compound	space group	system	theory	remark	isotropic ⁶⁷Zn hyperfine coupling a [MHz]	axial ⁶⁷Zn hyperfine coupling b (A∥ = a + 2b) [MHz]
wurtzite ZnO	P63mc	N on O's site next to a vacancy of Zn, charge +1, spin 1, about C1 symmetry, nucleus: Zn with 3 O at 1.92 to 1.95 Å and 1 N at 2.14 Å, 2.14 Å from the atom with the most spin	PBEsol on HSE06 geometries	the isotropic part lacks core polarization	23.7	3.55